{"formula": "monoclinic AsSc₅Te₅(100) slab", "sg": "C2/m", "case": "6.0 Å film", "xc": "SOGGA", "work function Φ [eV]": 3.99}
{"formula": "monoclinic BaP₂Pd₈(001) slab", "sg": "C2/m", "case": "22.5 Å film", "xc": "DFT-HSE06", "work function Φ [eV]": 4.78}
{"formula": "CaSn₂", "case": "(101̄0)-oriented film, about 12 Å thick, with Ga for the outermost Sn", "xc": "DFT-r2SCAN", "work function Φ [eV]": 4.06}
{"formula": "W2N3", "sg": "P63/mmc", "case": "sheet, 1 layer", "xc": "vdW-DF3-opt2", "work function Φ [eV]": 7.24}
{"formula": "orthorhombic AsBaIn(001) slab", "sg": "Pnma", "case": "9.5 Å film", "xc": "r2SCAN+SOC", "work function Φ [eV]": 3.45}
{"formula": "hexagonal Cu₃Zn(0001) slab", "sg": "P6₃/mmc", "case": "8.4 Å film", "xc": "DFT-PBEsol", "work function Φ [eV]": 4.93}
{"formula": "LaPd4In2", "case": "(101) film, about 9 Å thick (on the ordered crystal's own axes), with Ga for the outermost In", "xc": "DFT-PBEsol", "work function Φ [eV]": 4.41}
{"formula": "tetragonal GeNiZr₄(100) slab", "sg": "I422", "case": "6.5 Å film", "xc": "DFT-PBEsol", "work function Φ [eV]": 3.18}